Computed values

With PBEsol on HSE06 geometries, we obtain for As on Hf's site in monoclinic HfO2 (P21/c) (charge 0, spin 1/2, about C1 symmetry, nucleus: Hf with 7 O at 2.03 to 2.24 Å, 3.69 Å from the atom with the most spin) (remark: this charge is never the stable one; the isotropic part lacks core polarization) an isotropic hyperfine coupling constant of ¹⁷⁷Hf of 11.4 MHz and a dipolar ¹⁷⁷Hf hyperfine coupling constant T (A∥ = a_iso + 2T) of 1.50 MHz.